First-principles data

NiIr3Co [#8] by PBEsol -> bulk modulus B_0 315 GPa
YIrAl4Si2 [P4/mmm] by PET-OMAD-S (machine-learned potential) -> bulk modulus B_0 105 GPa
Be3HgS2Se2 [Fmm2] by PBEsol -> bulk modulus B_0 78 GPa
RbAlBr6 [P1] by PBEsol -> bulk modulus B_0 5 GPa
SnInPd [#216] by HSE06 -> bulk modulus B_0 83 GPa
Ga2Co3V [#123] by SOGGA -> bulk modulus B_0 221 GPa
V3TaGe2C2 [#156] by MACE-MPA-0 (machine-learned potential) -> bulk modulus B_0 193 GPa
ordered Cd0.25Hg0.75Se0.25S0.5Te0.25 [#8] by PBEsol -> bulk modulus B_0 52 GPa
InCuSrS3 [#63] by MACE-MPA-0 (machine-learned potential) -> bulk modulus B_0 51 GPa
ordered CaAg4Zn0.5Hg0.5 [#187] by PBEsol -> bulk modulus B_0 81 GPa
LaHgSi [I41md] by HSE06 -> bulk modulus B_0 80 GPa
ZnAu2SiTe4 [#121] by PBEsol -> bulk modulus B_0 57 GPa
Rb2MgHgF6 [Fm-3m] by PET-MAD-S 1.6 (machine-learned potential) -> bulk modulus B_0 66 GPa
Ni10AuAg [#12] by PET-OMat-S (machine-learned potential) -> bulk modulus B_0 182 GPa
CoFe3Ca2Si2P2 [#5] by PBEsol -> bulk modulus B_0 124 GPa
Al2TaTi5C4 [#164] by MACE-MPA-0 (machine-learned potential) -> bulk modulus B_0 151 GPa
PtFe4Cr [#216] by HSE06 -> bulk modulus B_0 147 GPa
LuIr [P63/mmc] by optB88-vdW -> bulk modulus B_0 124 GPa
CaRbCsCl4 [#107] by PBEsol -> bulk modulus B_0 20 GPa
BSi2As [#122] by PBEsol -> bulk modulus B_0 112 GPa
Mg4GeSiO8 [P3m1] by PET-OMAD-S+D3(BJ) (machine-learned potential) -> bulk modulus B_0 125 GPa
InScLa [#129] by PBEsol -> bulk modulus B_0 52 GPa
AlGeS2 [#166] by PET-OMAD-S (machine-learned potential) -> bulk modulus B_0 71 GPa
ZrHfCB [#123] by PET-OMAD-S (machine-learned potential) -> bulk modulus B_0 187 GPa